First-principles data

beta-Ga2O3 (+1.5% (010) biaxial strain, out-of-plane dimension fixed) was studied in PBEsol, where its total energy per atom referenced to zero strain equals 5.429 meV atom⁻¹ and its average of the two in-plane principal stresses (tension taken as positive) equals 5.725 GPa.
Ta3Nb2N5 in No. 38 was studied in PBEsol, where its formation energy equals -1.37 eV atom⁻¹.
Ca4Bi2O in No. 139 (under uniaxial strain of -1.5% in the [001] direction) was studied in PBEsol, where its lowest ω_opt(Γ) (< 0 if imaginary) equals 60.59 1/cm.
GeSi2O6 in C2 (-4.5% biaxial strain in the (001) plane, other dimensions held) was studied in PBEsol, where its total energy per atom referenced to zero strain equals 15.65 meV atom⁻¹ and its average of the two in-plane principal stresses (tension taken as positive) equals -4.582 GPa.
Within HSE06@PBE, CdZn2S3 in No. 156 is found to have a computed Eg (direct) of 2.664 eV.
Li5PS4Cl2 in No. 38 (under uniaxial strain of +0.75% in the [010] direction) was studied in GW (G0W0@PBE), where its computed energy gap equals 4.73 eV.
Within PBEsol, NbV3C2N2 in Pmm2 is found to have a formation energy of -0.76 eV atom⁻¹.
CaSnTi2O6 in No. 25 was studied in PBEsol, where its formation energy equals -2.83 eV atom⁻¹.
TiMoN2 in No. 156 was studied in PET-MAD-S 1.6 (machine-learned potential), where its polycrystalline shear modulus in the Voigt-Reuss-Hill approximation equals 174.4 GPa, its VRH-averaged elastic modulus E equals 435.0 GPa, its maximum phonon frequency at Γ (simulation cell) equals 567.0 1/cm and its energy relative to the P-6m2 ordering with 12% unlike pairs equals 1.265 meV atom⁻¹.
TiTa4NbC6 in No. 156 (uniaxially strained by +2.4% along [0001], zero transverse strain) was studied in PET-OMat-S (machine-learned potential), where its total energy per atom referenced to zero strain equals 9.416 meV atom⁻¹ and its longitudinal stress in uniaxial tension (+) or compression (−) equals 11.21 GPa.
Within r2SCAN+rVV10, 2H-YCuO2 in No. 194 is found to have a computed Eg (direct) of 3.003 eV.
TiTaFe2 in No. 225 was studied in PW91, where its total magnetic moment per atom equals 0.20 μB per atom.
Within PBE, HfFeSn in No. 62 is found to have a volume of 18.1 Å3/atom.
Within SevenNet-l3i5 (machine-learned potential), LiAlFe4Se8 in No. 216 (remark: without LO-TO splitting) is found to have a highest phonon wavenumber at q = 0 (without LO–TO splitting) of 390 1/cm.
Within PBE, NaLiV4O8 in F-43m is found to have a mass per unit volume of 4.024 g/cm³, a mean NN distance of 1.983 Å, a unit-cell parameter a of 8.421 Å and a mean V-site bond distance (CN = 6) of 1.994 Å.
Within PBEsol, Ti8C5 in No. 166 (under biaxial strain of +0.5% in the (11-20) plane) is found to have a volume of 12.2 Å3/atom.